Computed values

We ran PET-OMat-S (machine-learned potential) on WVB2 in Amm2 (remark: without LO-TO splitting) and found that its highest Γ-point phonon frequency is 696 cm^-1. When Ag3O2 in R-3m is calculated with MACE-MPA-0 (machine-learned potential) (remark: without LO-TO splitting), the highest Γ-point phonon frequency is 466 cm^-1. We ran MACE-MPA-0 (machine-learned potential) on Nb2La2SrO9 in I4/mmm (remark: without LO-TO splitting) and found that its highest Γ-point phonon frequency is 782 cm^-1. When Zr4N2O5 in I4cm (under biaxial strain of -2% in the (110) plane) is calculated with r²SCAN (remark: without LO-TO splitting), the highest Γ-point phonon frequency is 794 cm^-1. When Ni4PdCo2Ru in Pmmm is calculated with MACE-MPA-0 (machine-learned potential) (remark: without LO-TO splitting), the highest Γ-point phonon frequency is 225 cm^-1. We ran PET-OMat-S (machine-learned potential) on SrCaMgSi7 in P-4m2 (remark: without LO-TO splitting) and found that its highest Γ-point phonon frequency is 350 cm^-1. When Al2CoFe in P4/mmm is calculated with GGA-PBEsol (remark: without LO-TO splitting), the highest Γ-point phonon frequency is 382 cm^-1. We ran GGA-PBEsol on PbZn5S5Se in P3m1 (remark: without LO-TO splitting) and found that its highest Γ-point phonon frequency is 340 cm^-1. We ran GGA-PBEsol on Cu11Al in C2/m (remark: without LO-TO splitting) and found that its highest Γ-point phonon frequency is 309 cm^-1. When Sn2Pd5 in P4/mmm is calculated with MACE-MPA-0 (machine-learned potential) (remark: without LO-TO splitting), the highest Γ-point phonon frequency is 188 cm^-1. We ran HSE on Al5CoRh4 in P4/mmm (remark: without LO-TO splitting) and found that its highest Γ-point phonon frequency is 420 cm^-1. When Ti5TeS3 in Cm is calculated with PET-MAD-S 1.6 (machine-learned potential) (remark: without LO-TO splitting), the highest Γ-point phonon frequency is 370 cm^-1. We ran MACE-MPA-0 (machine-learned potential) on Bi2BaO4 in Fd-3m (remark: without LO-TO splitting) and found that its highest Γ-point phonon frequency is 462 cm^-1. When PdSrF6 in R-3m is calculated with PET-MAD-S 1.6 (machine-learned potential) (remark: without LO-TO splitting), the highest Γ-point phonon frequency is 580 cm^-1. When Cu3Hg4 in I4/mmm is calculated with GGA-PBEsol (remark: without LO-TO splitting), the highest Γ-point phonon frequency is 191 cm^-1. When ordered InAs0.4Sb0.6 in R3m is calculated with PET-MAD-S 1.6 (machine-learned potential) (remark: without LO-TO splitting), the highest Γ-point phonon frequency is 215 cm^-1. When ordered Ba1.5Ca0.5SnO4 in P-3m1 is calculated with GGA-PBEsol (remark: doubtful: two programs disagree under PBEsol; without LO-TO splitting), the highest Γ-point phonon frequency is 744 cm^-1. When CuAgPtCo in Pmm2 is calculated with HSE (remark: without LO-TO splitting), the highest Γ-point phonon frequency is 213 cm^-1. We ran MACE-MPA-0 (machine-learned potential) on ReUB3 in P63/mmc (+0.8% uniaxial strain parallel to [11-20]) (remark: without LO-TO splitting) and found that its highest Γ-point phonon frequency is 859 cm^-1. We ran GGA-PBEsol on HgLi2GeS2Se2 in Fmm2 (remark: without LO-TO splitting) and found that its highest Γ-point phonon frequency is 405 cm^-1. When Lu2CaO4 in Fd-3m is calculated with CAM-B3LYP (remark: without LO-TO splitting), the highest Γ-point phonon frequency is 596 cm^-1. When Sn3MgPb2S6 in C2/m is calculated with PET-MAD-S 1.6 (machine-learned potential) (remark: without LO-TO splitting), the highest Γ-point phonon frequency is 328 cm^-1. We ran GGA-PBEsol on Y2TeS in P63/mmc (remark: without LO-TO splitting) and found that its highest Γ-point phonon frequency is 322 cm^-1. When Bi2Sr3Se4Te2 in R-3m is calculated with HSE06+D3(BJ) (remark: without LO-TO splitting), the highest Γ-point phonon frequency is 205 cm^-1. When C4H7N3S2 in P21/c is calculated with rVV10 (remark: without LO-TO splitting), the highest Γ-point phonon frequency is 3316 cm^-1. When Ni2Pd2Ti3P4 in Pm is calculated with MACE-MPA-0 (machine-learned potential) (remark: without LO-TO splitting), the highest Γ-point phonon frequency is 339 cm^-1. We ran PET-OMat-S (machine-learned potential) on Au2Ag7 in I4/mmm (remark: without LO-TO splitting) and found that its highest Γ-point phonon frequency is 152 cm^-1. When Al3Ga3N5P in Pmm2 is calculated with SevenNet-0 (machine-learned potential) (remark: without LO-TO splitting), the highest Γ-point phonon frequency is 675 cm^-1. When BiTaLi2O6 in R3 is calculated with GGA-PBEsol (remark: without LO-TO splitting), the highest Γ-point phonon frequency is 771 cm^-1. We ran MACE-MPA-0 (machine-learned potential) on In3Pt12Fe in P4/mmm (remark: without LO-TO splitting) and found that its highest Γ-point phonon frequency is 193 cm^-1. When CaSc2Te4 in I422 is calculated with GGA-PBEsol (remark: without LO-TO splitting), the highest Γ-point phonon frequency is 260 cm^-1. We ran PET-OMat-S (machine-learned potential) on Al2W3Ta2 in R-3m (remark: without LO-TO splitting) and found that its highest Γ-point phonon frequency is 307 cm^-1.